According to N12-SX, Mo₂W₂Se₅Te₃ (space group P3m1) has a calculated smallest valence-to-conduction band gap at the same k-point of 1.212 eV.